Calculated properties

compound	system	theory	remark	κL (300 K, boundary MFP 20 nm) [W/(m·K)]	κL (300 K, boundary MFP 100 nm) [W/(m·K)]	κL (300 K, boundary MFP 1000 nm) [W/(m·K)]
4H-SiC	Zn(Si), polytype 4H, site Si(h), charge state 0, 2 unpaired e⁻, defect conc. 1E20/cm³, avg. over directions	r²SCAN + T-matrix and Boltzmann transport	this method missed its lab check; leaves out scattering by the defect's spin or reorientation; rough, as its electronic state depends on the k-points	23.7	47.4	80.2